Q: What does HSE06@PBE give for the rhombohedral LaYO3 (10-10) surface (space group R32, No. 155) (3.5 Å thin film)?
A: The calculated E_g is 4.58 eV.

Q: What does rev-vdW-DF2 give for neutral antisite Sn on the S sublattice (site 1 of 4) in hexagonal NbW2SnS8 (space group P-6m2, No. 187) (supercell of 36 atoms)?
A: The density of states N(E) averaged over approximately E_F ± 0.4 eV is 0.366 states/eV per atom.

Task: estimate the revPBE result for the hexagonal close-packed Lu (0001) surface (10.9 Å thin film) (remark: doubtful: it includes the strain energy of another functional's geometry).
Answer: γ_surf 1.06 J/m²

Task: estimate the r²SCAN+D3(BJ) result for monoclinic TaNbS4 (space group P2/m, No. 10).
Answer: calculated E_g 0.00 eV